Computed values

| compound | case | functional | remark | result |
|---|---|---|---|---|
| the reaction AlH2Cl* → AlHCl* + H* on Al-terminated NiAl(100) | - | optB88-vdW//rev-vdW-DF2 | this method puts whole depositions too far uphill | reaction energy for separately adsorbed reactants and products -0.17 eV |
| loss of one H atom from adsorbed CH3CH2I to the Rh(111) surface, leaving CH2CH2I* and H*, at a PF3 precoverage of 3.0 per nm² | 1.01 nm² of surface per periodic cell | rev-vdW-DF2 | not checked against measurements; an adsorbed state may be short-lived | reaction energy for separately adsorbed reactants and products 0.36 eV |
| surface reaction SiCl2CH2CHCH2_ads → CH2CHCH2_ads + SiCl2_ads at the Co/Si-terminated (110) surface of CoSi2 | - | r2SCAN+rVV10//rev-vdW-DF2 | not checked against measurements | reaction energy for separately adsorbed reactants and products 0.52 eV |
| α-cristobalite SiO2(101) with 4.9 single silanols per nm² | reaction O-Zr(NEtMe)3* + N2H4 → O-Zr(NEtMe)2(NHNH2)* + HNEtMe (co-reactant's ligand exchange; following O-H* + Zr(NEtMe)4 → O-Zr(NEtMe)3* + HNEtMe; the grafted Zr is bonded to one O and one OH of the surface), 1.63 nm² cell | rev-vdW-DF2//r2SCAN+rVV10 | not checked against measurements; other bonds change too | net energy change from isolated reactants to isolated products -1.35 eV; E(adsorbed products before desorption) − E(separated reactants) -1.33 eV |
| the reaction HCOOH* → COOH* + H* on Ir(111) precovered with 2.5 Me-amd per nm² | 1.61 nm² cell, Me-amd: N,N'-dimethylacetamidinate | RPBE//rev-vdW-DF2 | not checked against measurements | reaction energy for separately adsorbed reactants and products 0.13 eV |
| Al(iPr-amd)(C2H5)* → Al(C2H5)* + iPr-amd* on Ni2Al3(10-11) (Al-terminated) | iPr-amd: N,N'-diisopropylacetamidinate | rev-vdW-DF2 | this method puts whole depositions too far uphill | reaction energy for separately adsorbed reactants and products -0.07 eV |
| decomposition of chemisorbed or physisorbed CH2OH to surface-bound CHOH and H on Hf/N-terminated HfN(100) | - | optB88-vdW//rev-vdW-DF2 | not checked against measurements | reaction energy for separately adsorbed reactants and products 0.99 eV |
| reaction TiCpCl* → Ti(Cp)* + Cl* on Si/Ti-terminated Ti5Si3(0001) | - | optB88-vdW//rev-vdW-DF2 | this method puts whole depositions too far uphill; the program warned about an electronic state | reaction energy for separately adsorbed reactants and products -0.65 eV |
| dissociation of adsorbed SiBr3I into adsorbed SiBr2I and Br on Mo/Si-terminated tetragonal MoSi2(110) | - | rev-vdW-DF2 | not checked against measurements | reaction energy for separately adsorbed reactants and products -0.70 eV |
| silicon (100)-(2×1) with a single chlorine on each dimer atom | etch step (*Si)2(*SiCl)SiCl + Cl(g) → (*Si)(*SiCl)SiCl2 + *Si• (Cl• breaking the Si-Si back bond; biaxially strained by -2%), simulation cell with a 1.14 nm² cross-section parallel to the surface | rev-vdW-DF2//r2SCAN+rVV10 | not checked against measurements; its electronic state is in doubt; without the halogen atom's spin-orbit coupling | E(product) − E(separated reactants) -1.41 eV |
| a-Ga2O3 | reaction Ga-O + HBr → Ga-Br + H-O of one molecule with one Ga-O bond, one typical bond, r = 2.01 Å, θ(Ga–O–Ga) = 107°/131° to it, nearest neighbors of attacked Ga: 6 O, of leaving O: 3 Ga | r2SCAN+rVV10 | this method missed its lab check on reaction energies; a learned potential made the glass; other bonds change too; the search is unsure in glasses with a metal; the molecule falls apart with no barrier | reaction energy relative to the gas-phase molecule and the pristine glass (negative = exothermic) 1.06 eV |
| the reaction CH2C(O)CCHCHC* → CHC(O)CCHCHC* + H* on Pt(111) | - | optB88-vdW//rev-vdW-DF2 | not checked against measurements | reaction energy for separately adsorbed reactants and products -0.04 eV |
| CH3OH* → CH3* + OH* on C6H6-precovered Mo(110) (1.7 C6H6/nm²) | 1.75 nm² of surface per periodic cell | optB88-vdW//rev-vdW-DF2 | not checked against measurements | reaction energy for separately adsorbed reactants and products -1.79 eV |
| reaction Al(Cp)* → Al* + (Cp)* on Al/Ru-terminated RuAl(110) | - | optB88-vdW//rev-vdW-DF2 | this method puts whole depositions too far uphill; an adsorbate's ring lies on the surface, and has nearly left its metal | reaction energy for separately adsorbed reactants and products -0.33 eV |
| elementary step N(CH3)2* → CH3NCH2* + H* on the Al/Cu-terminated θ-CuAl2(101) surface | - | RPBE//rev-vdW-DF2 | not checked against measurements | reaction energy for separately adsorbed reactants and products 0.62 eV |
| the reaction SiH2Cl2* → SiHCl2* + H* on Ni/Si-terminated NiSi(111) precovered with 0.6 iPr-dad per nm² | 1.54 nm² cell, iPr-dad: 1,4-diisopropyl-1,4-diazabutadiene | RPBE//rev-vdW-DF2 | not checked against measurements | reaction energy for separately adsorbed reactants and products -1.12 eV |
| fluorinated Y2O3(111) surface of the bixbyite phase at a F coverage of 9.3 nm⁻² | etch step HCl(g) → Cl (on 1 Y) + H (on 1 O) (HCl splitting its H-Cl bond, starting over Y and O), simulation cell with a 1.94 nm² cross-section parallel to the surface | rev-vdW-DF2//r2SCAN+rVV10 | not checked against measurements; the surface has many forms, and lower ones may exist | E(product) − E(separated reactants) -1.42 eV |
| elementary step Al(CH3O)(CH3)* → Al(CH3)* + CH3O* on the Al-terminated D0₂₃-ZrAl3(110) slab | - | r2SCAN+rVV10//rev-vdW-DF2 | this method puts whole depositions too far uphill | reaction energy for separately adsorbed reactants and products 0.08 eV |
| AlCl3* dissociating to AlCl2* + Cl* on Al/Cu-terminated η2-CuAl(001) (b < c < a) | - | r2SCAN+rVV10//rev-vdW-DF2 | this method puts whole depositions too far uphill | reaction energy for separately adsorbed reactants and products 0.25 eV |
| OSG network (SiCOH) of composition Si22C22O33H66 with as many CH3 groups as silicon atoms | reaction Si-O + H2S → Si-SH + H-O of one molecule with one Si-O bond, scission of a representative 1.63 Å bond, with 3 O and 1 C around the attacked silicon and 2 Si subtending 133° at the leaving oxygen | PBE0-D3(BJ) on r2SCAN+rVV10 geometries | the same calculation in r2SCAN+rVV10 missed its lab check on reaction energies; the glass is a bond-switching model | reaction energy relative to the gas-phase molecule and the pristine glass (negative = exothermic) 0.75 eV |